* C₁₄H₁₄N₄ (No. 2): r2SCAN+rVV10 shifted to the HSE06 gap refractive index at long wavelengths 1.81, electronic permittivity 3.27, refractive index at 589 nm 1.86, birefringence at long wavelengths 0.508, birefringence at 589 nm 0.578, Abbe number 20